Simulation summary

Compound	Symmetry	Case	Theory	Remark	Substitution energy E_sub [eV]
InLa4Ge	P21/m	K_La (next to 2 Ge and 1 In), 1 out of 16	PET-OMat-S (machine-learned potential)	-	1.40
W3TaS2Se6	Pm	I_Se (site 5 of 6), 1 out of 12	rVV10	-	1.21
Ga3Pb3Ge2SbO14	P321	Sc_Pb, 1 out of 6	r²SCAN	-	-3.17
B4PAs2Sb	Pmm2	Si_P, 1 out of 8	PBEsol	-	0.91
Zr2RuZn	P4/mmm	Pt substituting for Ru, 1 in 8	HSE06	-	0.04
Cd5SSeTe3	P1	Ga_Cd (next to 1 S, 2 Se and 1 Te), 1 out of 15	HSE06	doubtful: it includes the strain energy of another functional's geometry	1.28
AlGa3P2As2	Amm2	Ge_As, 1 out of 8	PET-OMAD-S (machine-learned potential)	-	1.26
AlGaInAs3	C2	Sb_As (next to 1 Al, 1 Ga and 2 In), 1 out of 18	r²SCAN+rVV10	doubtful: it includes the strain energy of another functional's geometry	0.72
Y5Se5S2	C2/m	Te_S, 1 out of 6	r²SCAN+SOC	doubtful: it includes the strain energy of another functional's geometry	1.70
ScCoSn4	Fmmm	Zn substituting for Co, 1 in 4	r²SCAN	doubtful	0.84
Ni3CoY2As4	C222	Sn_As (site 3 of 3), 1 out of 12	r²SCAN+rVV10	doubtful: it includes the strain energy of another functional's geometry	1.11
TiTa3Mg4N8	R-3m	C_N (next to 3 Mg, 2 Ta and 1 Ti), 1 out of 16	r²SCAN	-	2.08
Cu2Pd5Sb	Fmmm	Mn_Cu, 1 out of 8	r²SCAN	-	-0.67
chalcopyrite MgSiP2	I-42d	Nb_Si, 1 out of 10	HSE06	doubtful: it includes the strain energy of another functional's geometry	0.85
stannite ZnCu2SiTe4	-	Au_Zn, 1 out of 4	PET-OMAD-S (machine-learned potential)	-	0.80
NiMg3O4	Pm-3m	Pd_Ni, 1 out of 8	HSE06	-	3.11
La3Se2S	P-3m1	I_S, 1 out of 4	PBEsol	-	2.34
InPdCa	P31m	Li_Pd (next to 3 Ca and 6 In), 1 out of 9	PBEsol	-	1.22
Ge2As2Te5	P-3m1	Sb substituting for Ge, 1 in 8	LAK	doubtful: it includes the strain energy of another functional's geometry	0.35
MgGeSn2O6	R3	Pb substituting for Sn (site 2 of 2), 1 in 8	r²SCAN	-	2.62
RuTa2	P-3m1	Ti_Ta (next to 5 Ru and 3 Ta), 1 out of 24	HSE06	-	-0.36
GeSi3	Pm	Bi_Ge (next to 3 Ge and 1 Si), 1 out of 8	PBEsol	-	1.37
CdAs2	I4122	Ca_Cd, 1 out of 16	PBEsol	-	-1.62
D019 Ir3W	-	Ru_Ir, 1 out of 18	HSE06	-	-0.14